Computed values

LiDy4Se5 in I4/m, no. 87 by r2SCAN -> formation energy -2.02 eV per atom
Tl2MnCl4 in I4/mmm by r2SCAN+rVV10 -> net magnetic moment 0.00 μB per atom
NaScTiO4 in Pmc21 by r2SCAN+rVV10 -> density 3.93 g/cm³, energy above competing phases 5 meV/atom, cohesive energy 6.38 eV/atom
NaCuHf2Se5 in Cmcm by r2SCAN+rVV10 -> net magnetic moment 0.00 μB per atom